crystal & case & functional & remark & log10 of the unblocked reaction probability per gas-surface encounter at 300 °C (no blocking by the layer) \\
\hline
the reaction Ru(PhEt)(chd)* → Ru(PhEt)* + chd* on Ru(10-15) precovered with 5.9 NH per nm² & 1.69 nm² cell, PhEt: ethylbenzene, chd: 1,3-cyclohexadiene & harmonic transition-state theory on RPBE//rev-vdW-DF2 & the layer rearranges into a higher form than its reference, and a lower one may exist; the search may have missed a lower arrangement of the layer; no saddle, as the path falls straight to the products; may be too fast, as any rise to the separated fragments isn't counted & -12.1 \\